{"formula": "Mo2GeSi3", "sg": "Amm2", "xc": "PW91", "remark": "doubtful", "density of states within about 0.2 eV of the Fermi level [states/eV per atom]": 0.098}
{"formula": "CuBeCl4", "sg": "P-4m2", "xc": "PBE+D3", "density of states within about 0.2 eV of the Fermi level [states/eV per atom]": 0.615}
{"formula": "CuO", "sg": "Cmce", "case": "+1.2% biaxial strain in the (001) plane", "xc": "LDA", "density of states within about 0.2 eV of the Fermi level [states/eV per atom]": 0.789}
{"formula": "FeCoB2", "sg": "Pmn21", "xc": "r²SCAN+rVV10", "density of states within about 0.2 eV of the Fermi level [states/eV per atom]": 0.432, "spin polarisation near the Fermi level [%]": -56.47, "largest spin moment on one atom [μB]": 1.757}
{"formula": "SnTa2CGe2", "sg": "I-4m2", "xc": "r²SCAN+rVV10", "density of states within about 0.2 eV of the Fermi level [states/eV per atom]": 0.569}
{"formula": "RuCo2Cu", "sg": "Cm", "case": "under biaxial strain of +3% in the (100) plane, other dimensions fixed", "xc": "PBE", "density of states within about 0.2 eV of the Fermi level [states/eV per atom]": 1.198, "mean Fermi velocity [10⁵ m/s]": 2.309, "spin polarisation near the Fermi level [%]": -38.76, "largest spin moment on one atom [μB]": 1.863, "energy relative to the unstrained cell [meV/atom]": 28.52}
{"formula": "PbSi3CGe3", "sg": "Pmm2", "case": "-1% equibiaxial strain in (100)", "xc": "PBEsol", "density of states within about 0.2 eV of the Fermi level [states/eV per atom]": 0.227, "energy relative to the unstrained cell [meV/atom]": 2.103, "mean in-plane stress, positive in tension [GPa]": -1.587}
{"formula": "TaAl2", "sg": "P6/mmm", "xc": "LDA", "density of states within about 0.2 eV of the Fermi level [states/eV per atom]": 0.611, "mean Fermi velocity [10⁵ m/s]": 4.256}